DFT results

| crystal | functional | remark | result | experiment |
|---|---|---|---|---|
| orthorhombic BaSiO3(001)/InSe(0001) [P6_3/mmc] heterojunction | r²SCAN+rVV10 with HSE06 band edges | - | VBO (film − the substrate) -0.94 eV; CBO (film − the substrate) 4.40 eV | - |
| cubic MgAl2O4(110)/tetragonal Ga2AsP(100) [zincblende (110)] heterojunction | r²SCAN+rVV10 with HSE06 band edges | - | VBO (film − the substrate) -3.87 eV; CBO (film − the substrate) 1.64 eV | - |
| orthorhombic MgNb2O6(110)/tetragonal CaZnF4(001) heterojunction | r²SCAN+rVV10 with HSE06 band edges | - | VBO (film − the substrate) 1.72 eV; CBO (film − the substrate) -0.92 eV | - |
| F-43m GaP(110) on F-43m ZnS(110) | r²SCAN+rVV10 with dielectric-dependent hybrid r²SCAN band edges | - | VBO (film − the substrate) 1.35 eV | the interface of ZnS with GaP: valence band offset = 0.83 eV (GaP's edge is the higher) |
| orthorhombic BaZnF4(010)/cubic ZnFe2O4(110) heterojunction | r²SCAN+rVV10 with HSE06 band edges | - | VBO (film − the substrate) -3.00 eV; CBO (film − the substrate) 1.28 eV | - |
| cubic HfO2(111)/trigonal Pr2O2S(0001) heterojunction | r²SCAN+rVV10 with HSE06 band edges | 4f levels left out | VBO (film − the substrate) -1.50 eV; CBO (film − the substrate) 0.05 eV | - |
| tetragonal ZnSnP2(110)/cubic CuBr(110) heterojunction | r²SCAN+rVV10 | not checked against measurements | VBO (film − the substrate) -0.46 eV; CBO (film − the substrate) -0.04 eV | - |
| tetragonal AgAlTe2(103)/tetragonal AgGaTe2(103) heterojunction, coincidence cell 3 | HSE06 hybrid DFT | not checked against measurements | VBO (film − the substrate) -0.25 eV; CBO (film − the substrate) 0.64 eV | - |
| rhombohedral La4Ti3O12(0001)/hexagonal MoS2(0001) heterojunction | r²SCAN+rVV10 with HSE06 band edges | - | VBO (film − the substrate) -0.66 eV; CBO (film − the substrate) 2.38 eV | - |
| monoclinic Al2O3(100)/cubic BeTe(110) heterojunction | r²SCAN+rVV10 with HSE06 band edges | - | VBO (film − the substrate) -3.68 eV; CBO (film − the substrate) 0.58 eV | - |
| cubic ZrO2(111)/cubic PbS(100) heterojunction | r²SCAN+rVV10 with HSE06 band edges | - | VBO (film − the substrate) -2.92 eV | - |
| Pnma LaRhO3(110) on P63/mmc WSe2(0001) | r²SCAN+rVV10 with HSE06 band edges | - | VBO (film − the substrate) 0.13 eV; CBO (film − the substrate) 0.86 eV | - |
| tetragonal CdGeAs2(101)/tetragonal CuInSe2(101) heterojunction, coincidence cell 2 | r²SCAN+rVV10 | this method missed its lab check | VBO (film − the substrate) 0.28 eV; CBO (film − the substrate) 0.38 eV | - |
| orthorhombic CdP2(010)/tetragonal TbVO4(110) heterojunction | r²SCAN+rVV10 with HSE06 band edges | 4f levels left out | VBO (film − the substrate) 3.70 eV; CBO (film − the substrate) 1.36 eV | - |
| orthorhombic Te2SO7(010)/orthorhombic TlF3(010) heterojunction | r²SCAN+rVV10 with HSE06 band edges | - | VBO (film − the substrate) 1.34 eV; CBO (film − the substrate) 2.92 eV | - |
| Fm-3m CaF2(111) on P3121 BiPO4(0001) | r²SCAN+rVV10 with HSE06 band edges | - | VBO (film − the substrate) -2.29 eV | - |
| tetragonal ZnGeAs2(110)/tetragonal Si3Ge(112) [diamond structure (110)] heterojunction | r²SCAN+rVV10 with dielectric-dependent hybrid r²SCAN band edges | not checked against measurements | VBO (film − the substrate) -0.07 eV; CBO (film − the substrate) 0.11 eV | - |
| rhombohedral BaTiO3(11-20)/cubic CeO2(110) heterojunction | r²SCAN+rVV10 with HSE06 band edges | - | VBO (film − the substrate) -0.01 eV; CBO (film − the substrate) 0.18 eV | - |
| tetragonal Si3Ge(112) [diamond structure (110)]/cubic GaN(110) heterojunction | r²SCAN+rVV10 with HSE06 band edges | - | VBO (film − the substrate) 2.13 eV; CBO (film − the substrate) -0.04 eV | - |
| tetragonal ZnGeAs2(110)/tetragonal MgSiAs2(110) heterojunction | r²SCAN+rVV10 | not checked against measurements | VBO (film − the substrate) 0.65 eV; CBO (film − the substrate) -0.20 eV | - |
| orthorhombic SiB3(010)/orthorhombic YF3(010) heterojunction | r²SCAN+rVV10 with HSE06 band edges | - | VBO (film − the substrate) 4.64 eV; CBO (film − the substrate) -3.48 eV | - |
| hexagonal AlN(0001)A/hexagonal Sc2O2S(0001) heterojunction | r²SCAN+rVV10 with HSE06 band edges | - | VBO (film − the substrate) -1.50 eV; CBO (film − the substrate) 0.90 eV | - |
| tetragonal CdZnTe2(112) [zincblende (110)]/cubic ZrO2(110) heterojunction | r²SCAN+rVV10 with HSE06 band edges | - | VBO (film − the substrate) 2.67 eV; CBO (film − the substrate) -0.80 eV | - |
| P-3m1 HfSe2(0001) on P41212 SiO2(101) | r²SCAN+rVV10 with HSE06 band edges | - | VBO (film − the substrate) 4.05 eV; CBO (film − the substrate) -2.51 eV | - |
| tetragonal CuInS2(110)/cubic Si(110) heterojunction | r²SCAN+rVV10 with dielectric-dependent hybrid r²SCAN band edges | - | VBO (film − the substrate) -0.46 eV | the interface of Si with CuInS2: valence band offset = 0.08 eV (in size, core-level XPS) |
| hexagonal BN(0001)/cubic TiPtSn(110) heterojunction | r²SCAN+rVV10 with HSE06 band edges | - | VBO (film − the substrate) -2.71 eV; CBO (film − the substrate) 1.60 eV | - |
| Pnma BaH2(001) on Pm-3m Mg3NF3(100) | r²SCAN+rVV10 with HSE06 band edges | - | VBO (film − the substrate) 0.87 eV; CBO (film − the substrate) -0.73 eV | - |
| rhombohedral MgAl2Se4(0001)/orthorhombic Cu2HgSiSe4(010) heterojunction | r²SCAN+rVV10 with HSE06 band edges | - | VBO (film − the substrate) 0.08 eV; CBO (film − the substrate) 1.00 eV | - |
| rhombohedral Al2O3(0001)/cubic Li2S(111) heterojunction | r²SCAN+rVV10 with HSE06 band edges | - | VBO (film − the substrate) -1.21 eV; CBO (film − the substrate) 2.66 eV | - |
| cubic SrTiO3(110)/rhombohedral PrAlO3(10-14) heterojunction | r²SCAN+rVV10 with HSE06 band edges | 4f levels left out | VBO (film − the substrate) 0.07 eV; CBO (film − the substrate) -2.04 eV | - |
| orthorhombic Bi2S3(100)/cubic CeO2(110) heterojunction | r²SCAN+rVV10 with HSE06 band edges | - | VBO (film − the substrate) 1.28 eV | - |
| tetragonal Zn3P2(001)/cubic InP(100) heterojunction | r²SCAN+rVV10 with HSE06 band edges | - | VBO (film − the substrate) 0.47 eV; CBO (film − the substrate) 0.26 eV | - |